crystal; system; method; remark; E − E_VBM of the second-lowest majority-spin V d level in the conduction band, band average [eV]; bottom of the second-lowest V d level in the conduction band in the majority-spin channel, referenced to the valence band maximum [eV]; highest energy of the second majority-spin V d-like level from the bottom in the conduction band above the top of the valence band [eV]; occupation of the second-lowest majority-spin V d level in the CB [%]; localisation on V of the next-to-lowest majority-spin V d level in the conduction band [%]
3C-SiC (F-43m) with V on 6.25% of the Si sites (3.0×10²¹ cm⁻³); periodic array of neutral dopants, at the undoped r2SCAN lattice, site symmetry -42m, no spin-orbit coupling; HSE06 on r²SCAN geometries; "not checked against measurements; another form is close in energy, and other methods may prefer it"; 4.68; 4.45; 5.05; 0.0; 45